Computed values

compound & case & method & remark & result \\
\hline
clean vicinal Si(001)-2×1 with rebonded SB steps & reaction SiHCl3(g) → SiCl3* + H* (dissociative adsorption) at two neighbouring rebonded atoms at a step's foot (bare Si and bare Si), A = 4.73 nm² per surface cell & transition-state theory on r2SCAN+rVV10 & this method missed its lab check on barriers; a structure isn't fully relaxed; the steps were kept buckled, though a level form with spins is lower in some methods & log k (base 10, s⁻¹) referenced to the adsorbed state, T = 800 °C 11.8; log k (base 10, s⁻¹) referenced to the adsorbed state, T = 1000 °C 11.9 \\
chlorine-covered α-cristobalite SiO$_2$(101) at 4.9 Cl atoms/nm² & etch step (*O)3SiCl + HF(g) + H2O(g) → (*O)3SiF + HCl(g) + H2O(g) (HF replacing Cl, with H2O as the proton's relay), simulation cell of 1.63 nm² & transition-state theory on r2SCAN+rVV10 & this method missed its lab check on barriers; a higher saddle may lie on the way & decadic logarithm of the barrier-crossing rate constant in s⁻¹ from the adsorbed state at 25 °C -2.7; decadic logarithm of the barrier-crossing rate constant in s⁻¹ from the adsorbed state at 250 °C 2.7; decadic logarithm of the barrier-crossing rate constant in s⁻¹ from the adsorbed state at 600 °C 5.6 \\
Si(001) surface with a 2×1 surface unit cell and H termination & reaction H* + H* → H2(g) (recombinative desorption) at the two atoms of one dimer (Si-H and Ge-H), A = 2.36 nm² per surface cell & transition-state theory on RPBE//r2SCAN+rVV10 & r2SCAN+rVV10 missed its lab check on barriers; a higher saddle may lie on the way; other bonds change too; the surface rearranged as it relaxed & log10[k(400 °C)/s⁻¹] -1.7; log10[k(600 °C)/s⁻¹] 1.8; log10[k(800 °C)/s⁻¹] 4.0; log10[k(1000 °C)/s⁻¹] 5.5 \\